PBEsol + harmonic transition-state theory on rescaled r²SCAN geometries and vibrations run on Mo2C in Pbcn, F migration by the interstitial mechanism, in the fastest direction, along [001], under 1 bar each of HF and H2, as if the solution stayed dilute and no compound formed (remark: not checked against measurements) finished: log10 permeability in atoms/(m·s) at 100 °C = -35.6, log10 permeability in atoms/(m·s) at 400 °C = -12.1, log10 permeability in atoms/(m·s) at 800 °C = -1.0